Q: What does r2SCAN give for Hf3Zr3GeSb2 (space group P-62m)?
A: The mean Bader basin volume (Hf) is 19.2 Å³, the mean Bader basin volume (Zr) is 17.0 Å³, the mean Bader basin volume (Ge) is 23.5 Å³ and the mean Bader basin volume (Sb) is 30.7 Å³.

Task: estimate the r2SCAN+U result for Cs2NaMnO4 (space group P21/m).
Answer: mean Bader basin volume (Cs) 33.4 Å³, mean Bader basin volume (Na) 8.4 Å³, mean Bader basin volume (Mn) 7.7 Å³ and mean Bader basin volume (O) 17.4 Å³

Q: What does r2SCAN give for Na3Pu3VS8 (space group R-3m)?
A: The mean Bader basin volume (Na) is 9.4 Å³, the mean Bader basin volume (Pu) is 19.9 Å³, the mean Bader basin volume (V) is 10.3 Å³ and the mean Bader basin volume (S) is 31.9 Å³.

Q: What does r2SCAN give for Sc2NbN3 (space group Pnma)?
A: The mean Bader basin volume (Sc) is 8.5 Å³, the mean Bader basin volume (Nb) is 11.3 Å³ and the mean Bader basin volume (N) is 12.5 Å³.

Task: estimate the r2SCAN result for NdCu2Si2 (space group I4/mmm).
Answer: mean Bader basin volume (Nd) 18.6 Å³, mean Bader basin volume (Cu) 14.1 Å³ and mean Bader basin volume (Si) 17.5 Å³

Task: estimate the r2SCAN result for La2MgAu3Sn4 (space group P-4m2).
Answer: mean Bader basin volume (La) 24.7 Å³, mean Bader basin volume (Mg) 6.8 Å³, mean Bader basin volume (Au) 27.8 Å³ and mean Bader basin volume (Sn) 26.8 Å³

Q: What does r2SCAN give for Ti2MnCo5B2 (space group P4/mbm)?
A: The mean Bader basin volume (Ti) is 9.1 Å³, the mean Bader basin volume (Mn) is 11.0 Å³, the mean Bader basin volume (Co) is 12.0 Å³ and the mean Bader basin volume (B) is 7.9 Å³.

Task: estimate the r2SCAN+rVV10 result for K2ThBr6 (space group P21/c).
Answer: mean Bader basin volume (K) 22.0 Å³, mean Bader basin volume (Th) 21.0 Å³ and mean Bader basin volume (Br) 42.2 Å³